First-principles data

| Crystal | Space group | System | Theory | Remark | Result |
|---|---|---|---|---|---|
| orthorhombic PdPtGe2 (0 1 0) surface | Pmc21 | 18.4 Å film | optB88-vdW | - | work function 4.97 eV |
| YSc2AlN4 | Pmm2 | - | HSEsol | doubtful: it includes the strain energy of another functional's geometry | energy of mixing from YSc3N4 and YAl3N4 in the Pmmm structure 72.87 meV/atom |
| monoclinic Mo2W2Ta (1 0 0) surface | C2/m | 19.4 Å film | r2SCAN meta-GGA | - | density of states within about 0.2 eV of the Fermi level 0.557 states/eV per atom |
| MoGeSi | I4mm | (110) surface, 6.9 Å film | GGA-PBEsol | - | work function 4.28 eV |
| PbGeO2 | Pc | sheet, 2 layers | rev-vdW-DF2 | - | computed smallest direct gap 2.463 eV |
| rhombohedral PbSiAs2 | R3m | ultrathin sheet, 1 layer | r²SCAN+D3(BJ) | doubtful | ionization energy 3.92 eV |
| Cd2BrCl3 | Fmm2 | - | SevenNet-l3i5+D3(BJ) (machine-learned potential) | - | highest zone-centre vibration of the computed cell 255.7 cm⁻¹; energy of mixing from CdCl2 and CdBr2 in the P-4m2 structure 2.261 meV/atom |
| ordered MoSe0.75S0.25Te | - | ultrathin sheet | HSE06 hybrid DFT | doubtful | ionization energy 6.06 eV |
| ordered GeS0.5Se0.5 | - | Ge-site Al (AlGe) (next to 2 S and 1 Se) in a sheet, 25% Al | GGA-PBE | doubtful: the moment doesn't fit the electron count, so bands are partly filled on this k-mesh | net spin moment of the cell 0.880 μB; largest spin moment on one atom 0.196 μB |
| orthorhombic ordered Sn0.5Ge0.5O2 | Cmmm | Ge-site Sb (SbGe), 1 in 4 | GGA-PBE | - | lattice constant a 6.645 Å; lattice constant b 6.730 Å; lattice constant c 3.144 Å; mean distance from the doped site to its 6 nearest neighbours 2.058 Å; change in volume per atom 5.024 % |
| PdNi | - | (100) film, about 13 Å thick ({111} on the underlying cubic axes), with Pt for the outermost Pd | GGA-PBEsol | - | net moment 0.55 μB/atom |
| orthorhombic Ta2AgNaCs4S8 | F222 | - | GGA-PBEsol | - | volume 32.8 Å³/atom |